Simulation summary

| Formula | Symmetry | Theory | Shear modulus (Hill average) [GPa] | Young's modulus (Hill average) [GPa] | Elastic constant C11 [GPa] | Elastic constant C12 [GPa] | Elastic constant C13 [GPa] | Elastic constant C33 [GPa] |
|---|---|---|---|---|---|---|---|---|
| tetragonal ordered Ba$_{0.5}$Sr$_{0.5}$NbO$_3$ | P4/mmm | MACE-MPA-0 (machine-learned potential) | 71.76 | 187.7 | 255.3 | 142.6 | 88.62 | 312.7 |